First-principles data

optPBE-vdW run on GePt4Si3Ta4 (Pm) (remark: doubtful: it includes the strain energy of another functional's geometry) finished: formation energy referenced to the Pnma phases of TaPtSi and TaPtGe = -4.195 meV/atom